Computed values

At the DFT (r2SCAN) level, Ge2ON2 in C2/m shows a heat of formation of -0.5 eV/atom.
At the r2SCAN+U level, the cobalt gallium fluoride Co2GaF7 in P-1 shows a maximum atomic magnetic moment μ_max of 2.64 μB, a net magnetization of 0.08 T and an energy gain of the FM state over the most stable alternative spin configuration of -11 meV per magnetic atom.